Calculated properties

Compound; Space group; Case; Theory; Remark; Formation energy [eV]
Al2 Ga1 In2 Sb5; #8; neutral vacant antimony site (next to 1 Al and 3 Ga), 30-atom cell, chemical potentials of the pure elements; DFT-LDA; doubtful: it includes the strain energy of another functional's geometry; 3.3
CaZrPt6B; P4mm; neutral Ca vacancy, 36-atom cell, from the pure elements; DFT (PBEsol); -; 3.8
S3 Se5 Sn2 Zr2; #1; neutral sulfur-on-selenium antisite defect (site 1 of 5), 24-atom cell, chemical potentials of the pure elements; PBE+D3(BJ); -; -0.3
RbNbO3; P4mm; neutral Rb vacancy, 30-atom cell, from the pure elements; PET-OMat-S+D3(BJ) (machine-learned potential); -; 4.1
Cd2 S1 Se1; #156; neutral cadmium self-interstitial, 36-atom cell, chemical potentials of the pure elements; DFT (PBEsol); -; 1.8
Nb1 O8 Ti2 W1; #6; neutral vacant oxygen site (site 4 of 8), 24-atom cell, chemical potentials of the pure elements; DFT (PBEsol); doubtful: it includes the strain energy of another functional's geometry; 5.8
Ag2 Al1 Li1; #225; neutral vacant silver site, 32-atom cell, chemical potentials of the pure elements; PET-OMat-S (machine-learned potential); -; 0.9
As4 Sc3 Th1; #221; neutral scandium-on-thorium antisite defect, 32-atom cell, chemical potentials of the pure elements; r2SCAN meta-GGA; -; -0.8
InGa2AlSb4; R3m; neutral Al interstitial, 32-atom cell, from the pure elements; PET-OMat-S (machine-learned potential); -; 1.0
Hg6Se5Te; P3m1; neutral Hg vacancy (site 3 of 6), 36-atom cell, from the pure elements; r2SCAN meta-GGA; -; 2.0
W4Se7Te; Pm; neutral Te-on-Se antisite (site 7 of 7), 24-atom cell, from the pure elements; PBE+D3(BJ); -; 0.8
Mo1 S8 W3; #25; neutral vacant sulfur site (site 4 of 4), 24-atom cell, chemical potentials of the pure elements; PBE+D3(BJ); -; 3.5
Cd3 Mg1 S6 Zn2; #1; neutral vacant cadmium site (site 3 of 3), 24-atom cell, chemical potentials of the pure elements; SevenNet-0 (machine-learned potential); -; 3.3
Ti3Co3Ge2Si; P3; neutral Co vacancy, 27-atom cell, from the pure elements; r2SCAN meta-GGA; doubtful: it includes the strain energy of another functional's geometry; 1.6
C1 Ge2 Sn3; #156; neutral vacant germanium site (site 2 of 2), 24-atom cell, chemical potentials of the pure elements; SCAN; doubtful: it includes the strain energy of another functional's geometry; 0.8
FeCoNi2B4; Pm; neutral Fe-on-Ni antisite (site 2 of 2), 32-atom cell, from the pure elements; r2SCAN meta-GGA; -; 0.2
Mo1 N2 W1; #156; neutral molybdenum-on-tungsten antisite defect, biaxially strained by +1% in the (0001) plane, supercell of 36 atoms, pure-element chemical potentials; DFT (PBE); -; -0.4
In1 O4 Sc1 Zn1; #160; neutral interstitial fluorine, 28-atom cell, chemical potentials of the pure elements; SevenNet-l3i5+D3(BJ) (machine-learned potential); -; -1.8
GaAl2As3; I-4m2; neutral Ga interstitial, 30-atom cell, from the pure elements; DFT (PBEsol); -; 2.7
Nb1 O6 Sr2 Ti1; #123; neutral vacant oxygen site (next to 2 Nb), 30-atom cell, chemical potentials of the pure elements; MACE-MPA-0 (machine-learned potential); -; 5.9
Ge3 N8 Si3; #146; neutral vacant silicon site, 28-atom cell, chemical potentials of the pure elements; DFT (PBEsol); -; 10.4
Li4 O4 Ti1; #63; neutral oxygen self-interstitial, 36-atom cell, chemical potentials of the pure elements; DFT (PBE); -; 1.0
Cd4Se3S; P-43m; neutral Cd vacancy, 32-atom cell, from the pure elements; DFT (PBE); -; 3.5
Bi1 Sb5 Te9; #1; neutral antimony-on-tellurium antisite defect (site 9 of 9), 30-atom cell, chemical potentials of the pure elements; r2SCAN+D3(BJ); -; 0.9
Cr2 O4 Zn1; #141; neutral oxygen self-interstitial, 28-atom cell, chemical potentials of the pure elements; revPBE; doubtful: it includes the strain energy of another functional's geometry; 3.0
Bi1 Br6 In1; -; neutral vacant bismuth site in a sheet, in-plane strain εxx = εyy = +2.4%, 32 atoms per cell, elemental reference states; PBE+D3; -; 5.3
Al2 Ga1 In3 N6; #8; neutral vacant indium site (site 1 of 3), 36-atom cell, chemical potentials of the pure elements; MACE-MPA-0 (machine-learned potential); -; 5.2
CoNiCu2Al6; P3m1; neutral Al vacancy (next to 3 Cu and 3 Ni), 30-atom cell, from the pure elements; PET-MAD-S 1.6 (machine-learned potential); -; 2.4
MgGeNSb; P3m1; neutral Ge interstitial, 36-atom cell, from the pure elements; PET-OMAD-S (machine-learned potential); -; 1.2
WS2; -; neutral W vacancy in a sheet, 36-atom cell, S-rich; PET-OMat-S (machine-learned potential); -; 3.3
Al1 As2 Ga1; #156; neutral vacant arsenic site (site 5 of 6), 36-atom cell, chemical potentials of the pure elements; r2SCAN meta-GGA; doubtful; 3.8
MgCu2; Fd-3m; neutral Cu-on-Mg antisite, 24-atom cell, Mg-rich; MACE-MPA-0 (machine-learned potential); -; 1.0